Calculated properties

| Crystal | Symmetry | Case | Theory | Optical dielectric constant (AMSET input) |
|---|---|---|---|---|
| cubic spinel AgIn$_5$S$_8$ | F$\bar{4}$3m, No. 216 | temperature: 600, bands: hse06, carriers: holes, doping: 19 | perturbation theory (r2SCAN) | 7.1 |